Computed values

orthorhombic Mg2Bi2Si2O9 (Pbam, orthorhombic) by DFT (r2SCAN) → net moment 0.00 μB per atom
orthorhombic AuRbSe (Cmcm, orthorhombic) by DFT-PBE → net moment 0.00 μB per atom
monoclinic MnCu2P2O7 (C2/c, monoclinic) by r²SCAN+U → net moment 0.00 μB per atom
monoclinic TiMgSrO4 (P2/c, monoclinic) by DFT (r2SCAN) → net moment 0.00 μB per atom
KGaSiO4 (P63) by DFT-PBE → net moment 0.00 μB per atom
Zr2Mn2N (P-3m1) by r²SCAN+rVV10 → net moment 0.00 μB per atom
V2Fe7Al3 (I4/mmm) by DFT-PBE → net moment 0.26 μB per atom
hexagonal Mn6NaGe6 (P6/mmm, hexagonal) by DFT (r2SCAN) (remark: the magnetic order is undecided) → net moment 0.00 μB per atom
AgCu(SeO3)2 (P21/c) by DFT (r2SCAN) → net moment 0.20 μB per atom
monoclinic Al2ZnSe2S2 (C2, monoclinic) by hybrid DFT (HSE06) → net moment 0.00 μB per atom
Mn2Ni3Sb2 (Pn-3m) by DFT (r2SCAN) → net moment 1.19 μB per atom
tetragonal NbCsN2 (I-42d, tetragonal) by r²SCANh → net moment 0.00 μB per atom